Compound	Symmetry	Theory	Remark	ΔH_f [eV per atom]
rhombohedral HgSnBi2	R3m	DFT-r2SCAN	doubtful: it includes the strain energy of another functional's geometry	0.14
CdZnO2	P3m1	DFT (LDA)	-	-1.32
tetragonal YSc2InN4	I-4m2	r2SCAN+SOC	doubtful: it includes the strain energy of another functional's geometry	-1.51
ReTcB4	C2/m	MACE-MPA-0 (machine-learned potential)	-	-0.45